- LuBiO3 (space group R-3): r2SCAN valence-band separation Ev1 − Ev2 0.05 eV
- FeZn2Ga (space group I4/mmm): r2SCAN formation enthalpy 0.0 eV/atom
- Cs2GaTiCl6 (space group Immm): r2SCAN+U+rVV10 shortest Ti–Cl bond length 2.43 Å, shortest Ga–Cl bond length 2.83 Å, shortest Cs–Cl bond length 3.71 Å
- NaYVO4F (space group C2/m): r2SCAN shifted to the HSE06 gap refractive index along the b axis at 589 nm 1.89, refractive index for 589 nm light polarised at an angle of 40° to the a-axis 1.91, 589 nm refractive index for polarization 23° off the c-axis 1.94
- Y2Ru3Ga (space group P6_3/mmc): r2SCAN ħω_p 3.39 eV, rms Fermi velocity ⟨v_F²⟩^(1/2) 3.78 ×10⁵ m/s, interconnect figure of merit ρλ 16.8 ×10⁻¹⁶ Ω m², plasma frequency along the direction where it is lowest 3.01 eV, maximum plasma frequency 3.56 eV, electrical resistivity times electron mean free path (ρ·λ) for transport along the best axis 14.9 ×10⁻¹⁶ Ω m²
- NiTi6N3 (space group P2_1/m): r2SCAN imaginary part of the dielectric constant due to interband transitions at 3 eV 14, imaginary part of the dielectric constant due to interband transitions at 5 eV 8.3
- Sc4AsSe3 (space group Cmmm): r2SCAN product of resistivity and electron mean free path along the least favourable axis 17.6 ×10⁻¹⁶ Ω m²
- Pb4Bi2Te2Se5 (space group R-3m): r2SCAN+rVV10 average Bader charge of Pb 0.94 e, average Bader charge of Bi 0.89 e, average Bader charge of Te -0.45 e, average Bader charge of Se -0.93 e
- Ag2Hg2Te3O12 (space group P2_1/c): r2SCAN formation enthalpy -0.8 eV/atom
- HfFeCoSn (space group F-43m): r2SCAN K0 149 GPa
- MgMnNiRh (space group F-43m): r2SCAN number of 3d electrons per manganese atom in filled states 5.6, manganese 3d band centre (filled states only, Fermi level at zero) -2.55 eV, number of 3d electrons per nickel atom in filled states 8.9, nickel 3d band centre (filled states only, Fermi level at zero) -1.69 eV, number of 4d electrons per rhodium atom in filled states 8.7, rhodium 4d band centre (filled states only, Fermi level at zero) -2.33 eV
- WMoSi4 (space group P4/mmm): r2SCAN ħω_p 2.47 eV, rms Fermi velocity ⟨v_F²⟩^(1/2) 6.83 ×10⁵ m/s, interconnect figure of merit ρλ 55.8 ×10⁻¹⁶ Ω m², plasma frequency along the direction where it is lowest 2.33 eV, maximum plasma frequency 2.72 eV, electrical resistivity times electron mean free path (ρ·λ) for transport along the best axis 49.0 ×10⁻¹⁶ Ω m²